Simulation summary

Crystal; Symmetry; Functional; Result
BaMg(CO3)2; R-3m; r²SCAN; "Ba-site V_zz 7.33 ×10²¹ V/m²; asymmetry parameter η of the Ba EFG tensor 0.00; modulus of the barium nuclear quadrupole coupling e²Qq/h 41.8 MHz; Ba NQR frequency ν_NQR (highest line) 20.9 MHz; Mg-site V_zz 0.147 ×10²¹ V/m²; asymmetry parameter η of the Mg EFG tensor 0.00"
EuAg2SiS4; I222; r²SCAN; "Si-site V_zz 0.68 ×10²¹ V/m²; asymmetry parameter η of the Si EFG tensor 0.07; S-site V_zz 9.03 ×10²¹ V/m²; asymmetry parameter η of the S EFG tensor 0.69; modulus of the sulfur nuclear quadrupole coupling e²Qq/h 15.2 MHz; S NQR frequency ν_NQR (highest line) 8.16 MHz"
Ca4Pt2N; I4/mmm; r²SCAN; "N-site V_zz 2.62 ×10²¹ V/m²; asymmetry parameter η of the N EFG tensor 0.00; modulus of the nitrogen nuclear quadrupole coupling e²Qq/h 1.30 MHz; N NQR frequency ν_NQR (highest line) 0.972 MHz"
Sr2Zn3O5; Immm; r²SCAN; "Sr-site V_zz -2.49 ×10²¹ V/m²; asymmetry parameter η of the Sr EFG tensor 0.28; modulus of the strontium nuclear quadrupole coupling e²Qq/h 18.3 MHz; Sr NQR frequency ν_NQR (highest line) 3.04 MHz"
Mg2Pd4Pt3; C2/m, No. 12; r²SCAN; "Mg-site V_zz -0.37 ×10²¹ V/m²; asymmetry parameter η of the Mg EFG tensor 0.34; modulus of the magnesium nuclear quadrupole coupling e²Qq/h 1.79 MHz; Mg NQR frequency ν_NQR (highest line) 0.526 MHz"
HfZrC; C2/m, No. 12; r²SCAN; "Hf-site V_zz 3.21 ×10²¹ V/m²; asymmetry parameter η of the Hf EFG tensor 0.92; modulus of the hafnium nuclear quadrupole coupling e²Qq/h 262 MHz; Hf NQR frequency ν_NQR (highest line) 50.9 MHz; Zr-site V_zz 2.35 ×10²¹ V/m²; asymmetry parameter η of the Zr EFG tensor 0.59"
LaPdAs; P-6m2; r²SCAN; "La-site V_zz -2.62 ×10²¹ V/m²; asymmetry parameter η of the La EFG tensor 0.00; modulus of the lanthanum nuclear quadrupole coupling e²Qq/h 13.0 MHz; La NQR frequency ν_NQR (highest line) 2.79 MHz; As-site V_zz -9.60 ×10²¹ V/m²; asymmetry parameter η of the As EFG tensor 0.00"
CsKNbSeS2; P-1, No. 2; r2SCAN+rVV10; "Se-site V_zz 3.89 ×10²¹ V/m²; asymmetry parameter η of the Se EFG tensor 0.46"